Simulation summary

[SCAN+rVV10] Hf6PtSn [Pm-3, no. 200]: density of states within about 0.4 eV of the Fermi energy = 0.884 states/eV per atom
[HSE06 hybrid DFT] IrNi5 [Amm2, no. 38]: net magnetization = 0.90 μ_B/atom
[HSE06 hybrid DFT] HfZr3P4 [P3m1], neutral P interstitial, 32-atom cell, from the pure elements (remark: doubtful: it includes the strain energy of another functional's geometry): ΔEf = 3.33 eV
[DFT (PBEsol)] Nb2Mo2Co3 [P3m1]: bulk modulus B = 255 GPa
[DFT (PBEsol)] Li2AuSn2 [Fddd, no. 70], Pt at the Au position (PtAu), sublattice concentration 1/6: density of states within about 0.4 eV of the Fermi energy = 0.280 states/eV per atom
[PET-OMat-S (machine-learned potential)] FePd6Zn5 [C2/m, no. 12]: Hill shear modulus = 47.13 GPa, aggregate Young's modulus Y (VRH) = 127.3 GPa, isotropic Poisson ratio (VRH) = 0.351, polycrystalline longitudinal sound velocity = 4.572 km/s, aggregate shear-wave velocity VS = 2.191 km/s, θD^el = 301.5 K
[DFT (PBEsol)] LiBa2CuP2 [P-6m2, no. 187], (11-20) surface plane, 10.7 Å thin film: ionisation energy = 3.04 eV
[BLYP] CaRuSn [P4/nmm]: density of states within about 0.2 eV of the Fermi energy = 0.356 states/eV per atom